Simulation summary

## La3 Rh1 Te2 (I4/mmm)
r2SCAN+rVV10 results
permittivity at 633 nm (ε1): 7.7
permittivity at 633 nm (ε2): 4.5

## N2 Ru1 Zr4 (Cmcm)
DFT-r2SCAN results
permittivity at 633 nm (ε1): -1.6
permittivity at 633 nm (ε2): 18

## Nb2 Pd1 (Fmmm)
DFT-r2SCAN results
permittivity at 633 nm (ε1): -10
permittivity at 633 nm (ε2): 32

## niobium(IV) oxide (I4_1/amd)
DFT-r2SCAN results
permittivity at 633 nm (ε1): 0.62
permittivity at 633 nm (ε2): 5.4

## S1 Sb2 Sc2 Sr2 (I4/mmm)
r2SCAN+rVV10 results
permittivity at 633 nm (ε1): 9.8
permittivity at 633 nm (ε2): 6.6

## Ba1 In2 Mg2 (P4/nmm)
DFT-r2SCAN results
permittivity at 633 nm (ε1): -1.2
permittivity at 633 nm (ε2): 15

## MgPd5Ga2 (I4/mmm)
DFT-r2SCAN results
permittivity at 633 nm (ε1): -11
permittivity at 633 nm (ε2): 24

## Pd5 Pt2 Zn1 (Pbam)
DFT-r2SCAN results
permittivity at 633 nm (ε1): -17
permittivity at 633 nm (ε2): 20